Simulation summary

1. rutile-type nickel difluoride: DFT-PBEsol CBM effective mass 2.13 mₑ